First-principles data

Crystal	Case	Functional	Remark	Result
bare W(100)	one impact of a neutral 8 eV He atom, incident along the normal, on a line that passes 0.35 Å from W 1.5 Å below the top and 1.87 Å from W 3.1 Å below the top, slab at 0 K, depths below the host's highest atom, negative above it	r2SCAN molecular dynamics	one trajectory, not a mean	nearest-neighbor distance of the projectile at t = 0.7 fs 3.50 Å; nearest-neighbor distance of the projectile at t = 4 fs 3.01 Å; nearest-neighbor distance of the projectile at t = 7.5 fs 2.59 Å; nearest-neighbor distance of the projectile at t = 11.1 fs 2.27 Å; nearest-neighbor distance of the projectile at t = 15.2 fs 1.74 Å; nearest-neighbor distance of the projectile at t = 20 fs 1.35 Å
(0001)-oriented graphite	one impact of a neutral 66 eV Ar atom, incident at 90° to the surface plane, undeflected path 0.70 Å from one C and 0.72 Å from a second, both in the topmost layer, target temperature 0 K, depth increasing inward from the highest host atom	r2SCAN molecular dynamics	one trajectory, not a mean	nearest-neighbor distance of the projectile at t = 0.7 fs 3.39 Å; nearest-neighbor distance of the projectile at t = 4.4 fs 2.76 Å; nearest-neighbor distance of the projectile at t = 8 fs 2.15 Å; nearest-neighbor distance of the projectile at t = 11.9 fs 1.61 Å; nearest-neighbor distance of the projectile at t = 15.5 fs 1.34 Å; nearest-neighbor distance of the projectile at t = 16.5 fs 1.33 Å